Relaxed structures from a DFT study of these cases:
- a C vacancy with added 2 H near the interface of SiO2 on the polar faces of 4H-SiC
- a C vacancy near the interface of SiO2 on the polar faces of 4H-SiC

They can include metastable forms and reference structures, such as a clean host or a free molecule. Learned potentials proposed many of the starting structures, and made any amorphous part.

A periodic cell (C90H10O63Si120, charge -2), relaxed in HSE06:
283
Lattice="11.0972 0 0 -0.4268 11.089 0 -0.8096 0.6209 25.9901" pbc="T T T"
C 4.064 4.635 0.501
C 4.94 1.635 0.644
C 3.171 7.625 0.624
C 7.97 1.047 0.729
C 0.974 5.3 0.721
C 6.16 6.863 0.696
C 8.277 9.031 0.698
C 10.856 0.112 0.766
C 1.892 2.381 0.757
C 10.02 3.052 0.789
C 7.038 3.891 0.772
C 9.188 6.068 0.8
C 0.185 8.289 0.799
C 5.311 9.817 0.775
C 2.323 10.561 0.757
Si 3.632 2.897 1.239
Si 2.756 5.852 1.176
Si 5.742 5.129 1.296
Si 4.881 8.086 1.333
Si 1.897 8.818 1.346
Si 7.039 10.327 1.278
Si 1.465 0.662 1.387
Si 6.604 2.176 1.353
Si 0.613 3.578 1.391
Si 8.742 4.321 1.393
Si -0.222 6.584 1.439
Si 7.859 7.322 1.352
Si 9.986 9.499 1.383
Si 4.04 11.043 1.364
Si 9.638 1.365 1.502
C 2.756 5.843 3.113
C 6.602 2.151 3.227
C 3.627 2.898 3.152
C 5.734 5.111 3.184
C 7.881 7.32 3.226
C 4.885 8.07 3.204
C 1.908 8.804 3.221
C 7.041 10.313 3.184
C 4.041 11.035 3.231
C 1.475 0.667 3.255
C 9.61 1.386 3.326
C 0.624 3.607 3.256
C 8.742 4.359 3.254
C -0.217 6.571 3.283
C 10.004 9.521 3.255
Si 5.316 3.386 3.842
Si 2.347 4.126 3.821
Si 4.454 6.34 3.822
Si 6.597 8.572 3.837
Si 6.177 0.429 3.862
Si 3.192 1.178 3.859
Si 0.218 1.894 3.926
Si 8.308 2.634 3.889
Si 10.452 4.843 3.894
Si 7.443 5.595 3.855
Si 1.502 7.071 3.851
Si 9.587 7.804 3.891
Si 3.611 9.302 3.86
Si 0.625 10.026 3.884
Si 8.731 10.751 3.904
C 6.177 0.416 5.736
C 3.192 1.172 5.743
C 8.31 2.634 5.748
C 5.322 3.382 5.723
C 2.35 4.126 5.712
C 7.449 5.597 5.735
C 4.46 6.34 5.712
C 1.499 7.071 5.733
C 6.596 8.566 5.726
C 3.612 9.294 5.732
C 0.21 1.896 5.788
C 10.451 4.849 5.76
C 9.591 7.808 5.763
C 0.629 10.03 5.767
C 8.729 10.755 5.773
Si 1.496 0.671 6.411
Si 9.585 1.399 6.39
Si 6.594 2.139 6.373
Si 3.625 2.892 6.39
Si 0.653 3.628 6.383
Si 8.736 4.359 6.371
Si 5.735 5.107 6.359
Si 2.769 5.839 6.378
Si -0.209 6.577 6.37
Si 7.869 7.329 6.364
Si 4.887 8.064 6.366
Si 1.917 8.796 6.386
Si 10.018 9.535 6.402
Si 7.016 10.283 6.402
Si 4.043 11.02 6.385
C 9.585 1.394 8.249
C 6.604 2.137 8.213
C 3.624 2.895 8.249
C 0.659 3.628 8.249
C 8.742 4.361 8.235
C 5.735 5.111 8.227
C -0.205 6.583 8.236
C 7.868 7.338 8.23
C 4.892 8.055 8.248
C 4.035 10.994 8.234
C 1.497 0.675 8.289
C 2.767 5.84 8.263
C 1.911 8.791 8.262
C 10.018 9.542 8.275
C 7.013 10.288 8.281
Si 10.053 3.109 8.846
Si 6.997 3.849 8.832
Si 9.168 6.114 8.822
Si 7.863 0.943 8.926
Si 1.952 2.412 8.938
Si 4.042 4.598 8.917
Si 1.064 5.345 8.905
Si 6.168 6.826 8.886
Si 3.193 7.562 8.91
Si 0.204 8.303 8.896
Si 8.297 9.06 8.901
Si 5.297 9.784 8.915
Si 2.353 10.518 8.91
Si -0.65 11.279 8.909
Si 4.902 1.632 8.992
C 10.073 3.104 10.701
C 6.999 3.87 10.67
C 9.168 6.125 10.665
C 7.845 0.973 10.817
C 1.98 2.437 10.826
C 4.05 4.649 10.806
C 1.059 5.348 10.807
C 6.178 6.828 10.777
C 3.19 7.564 10.811
C 0.188 8.291 10.78
C 8.296 9.067 10.787
C 5.304 9.739 10.805
C 2.313 10.484 10.787
C -0.657 11.295 10.794
Si 8.735 4.35 11.088
Si 1.513 0.699 11.389
Si 9.563 1.443 11.435
Si 0.648 3.614 11.441
Si 5.782 5.088 11.378
Si 2.773 5.837 11.442
Si -0.255 6.56 11.383
Si 7.888 7.312 11.371
Si 4.904 8.044 11.448
Si 1.892 8.789 11.406
Si 10.019 9.56 11.379
Si 6.998 10.318 11.413
Si 6.43 2.233 11.497
Si 4.009 10.933 11.533
H 5.609 0.896 11.619
H 3.924 1.328 11.592
Si 3.798 2.903 11.562
C 8.748 4.339 12.813
C 1.496 0.684 13.257
C 5.828 5.082 13.274
C -0.278 6.535 13.283
C 7.909 7.277 13.267
C 1.878 8.788 13.287
C 10.022 9.566 13.25
C 7.018 10.287 13.31
C 9.594 1.459 13.414
C 0.576 3.631 13.399
C 2.786 5.858 13.352
C 4.92 8.044 13.398
C 6.661 2.194 13.474
C 4.01 10.922 13.483
C 3.583 2.955 13.562
Si 10.208 4.796 13.828
Si 7.651 5.44 13.782
Si 9.603 7.82 13.822
Si 8.366 2.886 13.886
Si 4.556 6.292 13.909
Si 1.426 7.068 13.881
Si 6.663 8.533 13.93
Si 0.628 10.052 13.862
Si 8.728 10.787 13.902
Si 6.168 0.434 13.962
Si 3.181 1.152 13.966
Si 0.234 1.877 13.965
Si 5.364 3.414 13.987
Si 3.554 9.197 14.047
Si 2.253 4.195 14.053
C 8.762 4.437 15.129
H 1.267 7.135 15.331
O 9.543 7.949 15.46
O 0.667 10.21 15.517
O 8.734 10.517 15.542
O 6.077 0.396 15.598
O 2.947 1.025 15.608
O 0.414 1.653 15.641
O 5.554 3.667 15.63
O 4.755 6.175 15.555
O 6.989 8.562 15.572
O 1.936 4.526 15.671
O 3.306 8.889 15.667
Si 8.484 9.005 16.09
Si 1.519 0.544 16.194
H 8.758 4.5 16.213
Si 5.166 4.94 16.523
H 10.387 1.761 17.044
Si 6.21 0.745 17.137
Si 2.374 5.138 17.096
Si 3.059 8.233 17.124
O 2.408 6.75 17.154
O 7.437 1.772 17.337
O 3.857 4.578 17.41
O 4.88 1.473 17.738
O 6.229 5.33 17.681
O 8.73 8.945 17.67
O 4.515 8.184 17.822
O 1.199 11.496 17.808
O 10.022 1.59 17.924
O 6.044 10.421 17.907
O 2.078 9.103 18.083
O 1.491 4.579 18.341
Si 8.604 2.168 18.367
O 8.685 3.789 18.518
O 8.928 6.488 18.718
Si 5.555 9.074 18.653
Si 8.373 8.001 18.917
Si 1.471 10.338 18.923
Si 4.549 2.224 19.131
O 6.767 8.086 19.063
O 2.986 2.599 19.292
Si 5.85 5.056 19.261
O 5.465 3.498 19.422
Si 8.669 5.082 19.486
Si 1.88 3.705 19.651
O 0.069 10.037 19.662
O 8.197 1.465 19.772
H 4.803 5.936 19.773
O 4.84 9.548 20.013
O 7.199 5.238 20.145
O 0.526 3.004 20.203
O 9.044 8.609 20.244
O 2.501 10.689 20.153
O 4.969 1.169 20.274
O 9.77 4.854 20.644
Si 4.049 10.779 20.663
Si 10.087 9.695 20.807
O 2.432 4.648 20.882
Si 8.677 1.17 21.273
Si -0.523 3.606 21.29
O 9.247 10.981 21.318
O 9.537 2.466 21.74
O 1.057 6.698 21.756
O -0.247 9.009 22.062
O 7.347 0.944 22.192
Si 1.654 5.246 22.174
O 4.505 10.705 22.219
O 0.404 4.228 22.486
Si 0.197 7.634 22.756
Si 5.624 11.54 23.056
O 9.976 6.789 23.212
O 2.532 5.5 23.508
O 5.236 1.586 23.837
O 1.151 7.923 24.035
O 8.841 4.458 24.113
O 4.11 3.703 24.224
O 9.768 2.034 24.329
O 5.073 5.998 24.307
O 3.935 8.187 24.271
O 6.673 8.255 24.286
O 2.379 10.116 24.335
O 8.712 10.384 24.344
O 6.17 10.656 24.279
O 0.004 11.252 24.338
O 2.638 1.578 24.365
Si 9.596 5.875 24.484
Si 3.679 5.177 24.613
Si 4.084 2.209 24.758
Si 5.318 7.518 24.827
Si 2.442 8.564 24.772
Si 7.315 9.68 24.84
Si 1.504 11.323 24.912
Si 9.638 11.63 24.901
Si 8.807 3.121 25.063
O 7.458 2.142 25.341
O -0.093 5.675 25.297
O 8.552 6.76 25.356
H 0.999 3.01 25.654
H 6.26 4.499 25.668
H -0.647 8.866 25.696
H 4.473 10.45 25.674

A periodic cell (C90H10O63Si120, charge -1, net moment 1 μB), relaxed in HSE06:
283
Lattice="11.0972 0 0 -0.4268 11.089 0 -0.8096 0.6209 25.9901" pbc="T T T"
C 4.065 4.634 0.504
C 4.94 1.634 0.647
C 3.174 7.624 0.627
C 7.972 1.045 0.73
C 0.975 5.299 0.725
C 6.163 6.862 0.699
C 8.28 9.029 0.701
C 10.858 0.11 0.768
C 1.893 2.38 0.76
C 10.021 3.051 0.792
C 7.04 3.89 0.774
C 9.19 6.068 0.803
C 0.187 8.288 0.804
C 5.312 9.816 0.779
C 2.324 10.559 0.759
Si 3.633 2.897 1.236
Si 2.757 5.851 1.175
Si 6.605 2.175 1.35
Si 5.744 5.129 1.293
Si 4.883 8.085 1.331
Si 1.899 8.817 1.345
Si 7.041 10.325 1.273
Si 1.466 0.66 1.385
Si 0.613 3.577 1.39
Si 8.744 4.321 1.391
Si -0.22 6.583 1.44
Si 7.86 7.321 1.351
Si 9.988 9.498 1.382
Si 4.041 11.042 1.361
Si 9.641 1.362 1.5
C 2.757 5.843 3.118
C 6.604 2.151 3.228
C 3.627 2.898 3.154
C 5.736 5.112 3.187
C 7.883 7.319 3.23
C 4.886 8.069 3.208
C 1.909 8.803 3.225
C 7.043 10.31 3.185
C 4.042 11.033 3.233
C 1.475 0.666 3.257
C 9.613 1.384 3.328
C 0.626 3.607 3.261
C 8.745 4.36 3.255
C -0.215 6.571 3.288
C 10.006 9.52 3.259
Si 5.318 3.388 3.833
Si 2.347 4.126 3.817
Si 4.456 6.339 3.821
Si 6.599 8.571 3.836
Si 6.18 0.426 3.852
Si 3.191 1.177 3.85
Si 0.22 1.893 3.925
Si 8.314 2.634 3.878
Si 10.454 4.843 3.894
Si 7.446 5.594 3.854
Si 1.503 7.07 3.851
Si 9.588 7.803 3.892
Si 3.612 9.299 3.854
Si 0.626 10.025 3.883
Si 8.733 10.75 3.902
C 6.179 0.415 5.733
C 3.192 1.172 5.743
C 8.322 2.636 5.742
C 5.324 3.383 5.721
C 2.349 4.128 5.717
C 7.451 5.596 5.739
C 4.461 6.34 5.718
C 1.5 7.07 5.739
C 6.596 8.566 5.73
C 3.611 9.288 5.733
C 0.212 1.895 5.793
C 10.454 4.848 5.766
C 9.592 7.808 5.768
C 0.629 10.029 5.771
C 8.73 10.755 5.777
Si 6.615 2.145 6.334
Si 1.494 0.669 6.41
Si 9.588 1.396 6.39
Si 3.619 2.899 6.365
Si 0.652 3.627 6.386
Si 8.739 4.361 6.371
Si 5.738 5.11 6.359
Si 2.77 5.842 6.381
Si -0.208 6.577 6.373
Si 7.871 7.328 6.366
Si 4.89 8.063 6.369
Si 1.914 8.793 6.387
Si 10.018 9.533 6.404
Si 7.019 10.28 6.398
Si 4.039 11.007 6.353
C 6.623 2.142 8.183
C 8.743 4.359 8.24
C 5.736 5.113 8.234
C -0.205 6.581 8.242
C 7.868 7.337 8.236
C 4.03 10.988 8.222
C 1.494 0.673 8.295
C 9.583 1.394 8.256
C 3.625 2.895 8.25
C 0.663 3.625 8.258
C 2.768 5.838 8.271
C 4.891 8.061 8.259
C 1.911 8.791 8.269
C 10.017 9.541 8.281
C 7.014 10.288 8.285
Si 4.919 1.632 8.748
Si 7.001 3.858 8.837
Si 9.168 6.114 8.829
Si 7.87 0.934 8.928
Si 1.941 2.403 8.946
Si 10.053 3.108 8.854
Si 4.047 4.609 8.925
Si 1.063 5.345 8.914
Si 6.17 6.831 8.893
Si 3.192 7.562 8.918
Si 0.201 8.3 8.903
Si 8.298 9.056 8.908
Si 5.305 9.786 8.918
Si 2.338 10.514 8.917
Si -0.655 11.275 8.916
H 5.165 1.537 10.214
C 10.068 3.101 10.709
C 6.999 3.862 10.679
C 9.164 6.123 10.673
C 7.838 0.964 10.831
C 1.973 2.425 10.842
C 4.045 4.657 10.817
C 1.057 5.345 10.816
C 6.173 6.837 10.785
C 3.187 7.572 10.819
C 0.179 8.286 10.787
C 8.289 9.066 10.796
C 5.298 9.779 10.821
C 2.296 10.475 10.798
C -0.663 11.292 10.802
Si 8.735 4.351 11.098
Si 1.498 0.69 11.404
Si 5.782 5.092 11.387
Si -0.26 6.556 11.393
Si 7.886 7.311 11.383
Si 1.877 8.78 11.418
Si 10.013 9.556 11.39
Si 7 10.318 11.434
H 4.137 1.298 11.457
Si 9.562 1.442 11.451
Si 6.478 2.231 11.55
Si 0.638 3.614 11.455
Si 2.767 5.846 11.454
Si 4.897 8.055 11.463
Si 3.743 2.942 11.6
Si 3.968 10.889 11.581
C 8.746 4.334 12.824
C 1.493 0.679 13.267
C 5.827 5.076 13.279
C -0.28 6.532 13.291
C 7.907 7.273 13.276
C 1.876 8.786 13.298
C 10.02 9.562 13.26
C 7.019 10.283 13.324
C 9.593 1.454 13.425
C 0.574 3.626 13.408
C 2.786 5.856 13.362
C 4.919 8.046 13.407
C 6.661 2.183 13.495
C 4.013 10.929 13.492
C 3.584 2.941 13.562
Si 10.206 4.796 13.84
Si 7.652 5.437 13.795
Si 9.601 7.816 13.836
Si 8.374 2.885 13.905
Si 4.557 6.29 13.921
Si 1.422 7.065 13.895
Si 6.665 8.527 13.947
Si 0.623 10.046 13.878
Si 8.73 10.78 13.92
Si 6.173 0.425 13.987
Si 3.171 1.146 13.988
Si 0.232 1.873 13.981
Si 5.365 3.412 14.005
Si 2.247 4.196 14.065
Si 3.551 9.19 14.066
C 8.763 4.438 15.142
H 1.263 7.13 15.344
O 9.542 7.945 15.47
O 0.664 10.208 15.528
O 6.069 0.388 15.613
O 2.945 1.019 15.621
O 5.546 3.664 15.638
O 4.765 6.172 15.561
O 6.99 8.557 15.583
O 8.734 10.511 15.555
O 0.418 1.652 15.65
O 1.944 4.516 15.678
O 3.305 8.887 15.677
Si 8.484 9 16.11
Si 1.515 0.539 16.216
H 8.76 4.5 16.226
Si 5.168 4.94 16.539
H 10.389 1.771 17.066
Si 2.373 5.134 17.11
Si 3.058 8.23 17.14
Si 6.212 0.736 17.158
O 2.407 6.746 17.151
O 7.442 1.764 17.338
O 3.857 4.577 17.417
O 6.232 5.325 17.692
O 8.73 8.939 17.685
O 4.882 1.464 17.751
O 4.516 8.178 17.828
O 1.198 11.492 17.823
O 10.02 1.581 17.939
O 6.049 10.409 17.915
O 2.075 9.102 18.09
O 1.488 4.572 18.346
Si 8.601 2.163 18.38
O 8.684 3.785 18.52
O 8.929 6.482 18.724
Si 5.556 9.065 18.668
Si 8.373 7.992 18.934
Si 1.468 10.332 18.941
Si 4.549 2.218 19.144
O 6.766 8.075 19.073
O 2.986 2.595 19.293
Si 5.854 5.049 19.276
O 5.468 3.491 19.426
Si 8.673 5.075 19.494
Si 1.879 3.698 19.66
O 0.062 10.03 19.668
O 8.188 1.461 19.781
H 4.806 5.929 19.783
O 4.836 9.542 20.021
O 0.527 2.995 20.21
O 7.205 5.23 20.156
O 2.498 10.681 20.167
O 4.965 1.162 20.287
O 9.042 8.602 20.259
O 9.777 4.848 20.647
Si 4.046 10.772 20.677
Si 10.084 9.692 20.818
O 2.433 4.646 20.885
Si 8.675 1.166 21.281
Si -0.52 3.599 21.298
O 9.245 10.977 21.325
O 9.536 2.463 21.746
O 1.058 6.697 21.759
O -0.244 9.011 22.072
O 7.347 0.94 22.201
Si 1.653 5.245 22.177
O 4.506 10.696 22.23
O 0.406 4.225 22.493
Si 0.199 7.633 22.76
Si 5.625 11.535 23.064
O 9.978 6.788 23.215
O 2.533 5.5 23.511
O 5.237 1.581 23.844
O 1.151 7.92 24.042
O 8.84 4.46 24.119
O 4.114 3.702 24.229
O 9.771 2.034 24.333
O 5.077 5.996 24.312
O 3.938 8.185 24.275
O 6.678 8.251 24.288
O 2.383 10.115 24.34
O 8.714 10.381 24.347
O 6.171 10.654 24.29
O 0.005 11.249 24.341
O 2.636 1.579 24.37
Si 9.597 5.875 24.485
Si 3.681 5.177 24.612
Si 4.084 2.207 24.757
Si 5.321 7.516 24.826
Si 2.444 8.563 24.771
Si 7.318 9.677 24.84
Si 1.505 11.322 24.911
Si 9.639 11.629 24.9
Si 8.808 3.121 25.063
O 7.46 2.141 25.344
O -0.093 5.67 25.303
O 8.558 6.763 25.361
H 0.999 3.009 25.657
H 6.262 4.5 25.671
H -0.646 8.863 25.7
H 4.474 10.448 25.677

A periodic cell (C90H10O63Si120), relaxed in HSE06:
283
Lattice="11.0972 0 0 -0.4268 11.089 0 -0.8096 0.6209 25.9901" pbc="T T T"
C 4.067 4.638 0.501
C 4.94 1.638 0.645
C 3.175 7.628 0.625
C 7.973 1.048 0.728
C 0.976 5.302 0.722
C 6.164 6.867 0.697
C 8.282 9.032 0.701
C 10.859 0.113 0.766
C 1.893 2.383 0.758
C 10.022 3.053 0.791
C 7.041 3.894 0.772
C 9.192 6.071 0.802
C 0.189 8.291 0.804
C 5.313 9.82 0.778
C 2.324 10.563 0.758
Si 3.634 2.901 1.228
Si 2.759 5.856 1.167
Si 6.606 2.178 1.343
Si 5.745 5.134 1.286
Si 7.862 7.324 1.347
Si 4.885 8.089 1.326
Si 1.901 8.821 1.34
Si 7.043 10.328 1.267
Si 1.466 0.664 1.379
Si 0.614 3.58 1.385
Si 8.746 4.324 1.385
Si -0.219 6.587 1.436
Si 9.989 9.501 1.379
Si 4.041 11.046 1.356
Si 9.643 1.365 1.496
C 2.759 5.848 3.116
C 6.607 2.155 3.225
C 3.628 2.902 3.151
C 5.739 5.118 3.183
C 7.885 7.324 3.23
C 4.888 8.074 3.207
C 1.91 8.807 3.225
C 7.045 10.314 3.184
C 4.043 11.037 3.232
C 1.476 0.67 3.256
C 9.615 1.387 3.326
C 0.627 3.61 3.259
C 8.747 4.365 3.253
C -0.213 6.574 3.288
C 10.008 9.524 3.26
Si 6.181 0.43 3.843
Si 3.192 1.181 3.842
Si 5.32 3.395 3.82
Si 2.348 4.132 3.807
Si 7.448 5.599 3.847
Si 4.457 6.344 3.813
Si 1.505 7.074 3.845
Si 6.6 8.575 3.83
Si 3.613 9.303 3.848
Si 0.221 1.897 3.92
Si 8.318 2.639 3.867
Si 10.457 4.846 3.888
Si 9.59 7.807 3.887
Si 0.627 10.029 3.877
Si 8.734 10.753 3.897
C 6.179 0.421 5.73
C 3.192 1.176 5.74
C 8.329 2.643 5.735
C 5.326 3.391 5.711
C 2.349 4.135 5.711
C 7.456 5.601 5.738
C 4.463 6.346 5.717
C 1.502 7.074 5.738
C 6.597 8.571 5.731
C 3.611 9.293 5.734
C 0.212 1.897 5.796
C 10.46 4.851 5.766
C 9.595 7.811 5.769
C 0.63 10.033 5.772
C 8.73 10.758 5.778
Si 6.622 2.155 6.308
Si 3.619 2.909 6.34
Si 5.741 5.117 6.346
Si 4.039 11.01 6.342
Si 1.494 0.671 6.403
Si 9.587 1.4 6.384
Si 0.656 3.628 6.381
Si 8.745 4.366 6.362
Si 2.773 5.847 6.373
Si -0.205 6.58 6.367
Si 7.874 7.334 6.359
Si 4.891 8.068 6.362
Si 1.914 8.796 6.38
Si 10.018 9.536 6.399
Si 7.018 10.285 6.392
C 6.632 2.159 8.158
C 3.629 2.906 8.226
C 8.752 4.364 8.24
C 5.741 5.123 8.229
C -0.2 6.581 8.242
C 7.871 7.345 8.236
C 4.028 10.996 8.225
C 1.493 0.673 8.299
C 9.576 1.397 8.262
C 0.674 3.621 8.264
C 2.772 5.84 8.27
C 4.889 8.068 8.261
C 1.911 8.792 8.27
C 10.017 9.544 8.283
C 7.008 10.295 8.289
Si 4.928 1.649 8.681
Si 10.062 3.108 8.849
Si 7.009 3.873 8.814
Si 9.173 6.122 8.822
Si 7.853 0.945 8.914
Si 1.964 2.398 8.934
Si 4.055 4.614 8.909
Si 1.068 5.344 8.909
Si 6.172 6.842 8.883
Si 3.192 7.563 8.914
Si 0.199 8.3 8.899
Si 8.296 9.064 8.904
Si 5.299 9.791 8.916
Si 2.333 10.512 8.91
Si -0.661 11.278 8.913
H 5.112 1.678 10.129
C 10.094 3.094 10.711
C 7.015 3.905 10.665
C 9.168 6.133 10.67
C 7.749 0.995 10.837
C 2.067 2.392 10.848
C 4.065 4.654 10.813
C 1.066 5.335 10.818
C 6.176 6.858 10.782
C 3.185 7.563 10.822
C 0.167 8.279 10.788
C 8.278 9.084 10.797
C 5.278 9.785 10.832
C 2.262 10.452 10.802
C -0.687 11.301 10.804
Si 8.764 4.366 11.092
Si 1.488 0.68 11.414
H 4.408 1.147 11.433
Si 5.792 5.128 11.386
Si -0.258 6.549 11.396
Si 7.889 7.322 11.384
Si 1.856 8.752 11.426
Si 10.005 9.556 11.395
Si 6.981 10.32 11.445
Si 9.539 1.453 11.46
Si 0.677 3.602 11.461
Si 2.771 5.84 11.457
Si 4.893 8.048 11.47
Si 6.486 2.35 11.556
Si 3.815 2.973 11.632
Si 3.899 10.786 11.612
C 8.746 4.324 12.817
C 1.487 0.669 13.273
C 5.829 5.073 13.278
C -0.283 6.52 13.295
C 7.906 7.269 13.276
C 1.869 8.77 13.306
C 10.015 9.556 13.263
C 7.011 10.278 13.332
C 9.582 1.449 13.43
C 0.582 3.612 13.409
C 2.789 5.842 13.365
C 4.916 8.037 13.414
C 6.636 2.178 13.472
C 3.998 10.901 13.506
C 3.6 2.925 13.563
Si 10.207 4.782 13.838
Si 7.654 5.433 13.791
Si 9.6 7.809 13.842
Si 8.371 2.877 13.903
Si 4.558 6.283 13.932
Si 1.418 7.048 13.905
Si 0.617 10.034 13.889
Si 8.726 10.771 13.929
Si 6.166 0.409 14
Si 3.162 1.13 14.003
Si 0.228 1.862 13.99
Si 5.37 3.418 14.033
Si 6.663 8.518 13.957
Si 2.249 4.186 14.075
Si 3.541 9.163 14.092
C 8.751 4.418 15.136
H 1.261 7.107 15.354
O 9.54 7.938 15.473
O 0.662 10.202 15.534
O 6.055 0.414 15.615
O 2.936 1.018 15.628
O 4.773 6.165 15.566
O 6.989 8.55 15.586
O 8.73 10.502 15.559
O 0.412 1.643 15.652
O 5.563 3.668 15.652
O 1.954 4.495 15.68
O 3.294 8.87 15.693
Si 8.483 8.992 16.123
Si 1.508 0.531 16.232
H 8.741 4.47 16.221
Si 5.173 4.942 16.561
H 10.39 1.786 17.087
Si 2.37 5.117 17.121
O 2.4 6.73 17.149
Si 6.211 0.736 17.172
Si 3.05 8.214 17.164
O 7.45 1.752 17.337
O 3.857 4.566 17.418
O 6.232 5.329 17.709
O 8.732 8.933 17.692
O 4.885 1.467 17.759
O 4.511 8.163 17.838
O 1.198 11.483 17.832
O 6.04 10.394 17.898
O 10.02 1.576 17.953
O 2.064 9.09 18.1
O 1.481 4.551 18.346
Si 8.6 2.16 18.391
O 8.68 3.783 18.515
O 8.929 6.478 18.724
Si 5.553 9.057 18.672
Si 8.373 7.986 18.946
Si 1.463 10.323 18.957
O 6.765 8.07 19.072
Si 4.55 2.216 19.158
O 2.987 2.59 19.297
Si 5.859 5.047 19.299
O 5.469 3.49 19.433
Si 8.679 5.071 19.498
Si 1.876 3.687 19.67
O 0.053 10.028 19.672
O 8.178 1.459 19.786
H 4.81 5.928 19.803
O 4.835 9.542 20.02
O 0.528 2.98 20.22
O 7.214 5.225 20.168
O 2.497 10.673 20.175
O 4.964 1.156 20.295
O 9.038 8.598 20.268
O 9.789 4.842 20.641
Si 4.045 10.767 20.687
Si 10.079 9.691 20.828
O 2.429 4.646 20.883
Si 8.669 1.166 21.288
Si -0.519 3.593 21.305
O 9.239 10.978 21.328
O 9.529 2.464 21.749
O 1.058 6.698 21.758
O -0.243 9.014 22.077
O 7.343 0.937 22.207
Si 1.652 5.246 22.177
O 4.507 10.687 22.238
O 0.408 4.224 22.497
Si 0.2 7.634 22.761
Si 5.623 11.532 23.07
O 9.979 6.789 23.214
O 2.535 5.504 23.508
O 5.233 1.58 23.843
O 1.153 7.921 24.043
O 8.837 4.464 24.119
O 4.117 3.705 24.228
O 9.772 2.037 24.332
O 5.08 5.999 24.312
O 3.94 8.189 24.274
O 6.682 8.253 24.287
O 2.385 10.119 24.338
O 8.715 10.384 24.346
O 6.169 10.657 24.3
O 0.006 11.25 24.339
O 2.633 1.585 24.37
Si 9.597 5.878 24.483
Si 3.684 5.18 24.606
Si 4.082 2.211 24.753
Si 5.324 7.52 24.821
Si 2.446 8.566 24.767
Si 7.321 9.678 24.838
Si 1.505 11.325 24.907
Si 9.64 11.631 24.896
Si 8.807 3.124 25.059
O 7.46 2.143 25.343
O -0.093 5.67 25.303
O 8.561 6.77 25.361
H 0.999 3.012 25.654
H 6.264 4.504 25.668
H -0.644 8.867 25.7
H 4.475 10.451 25.676
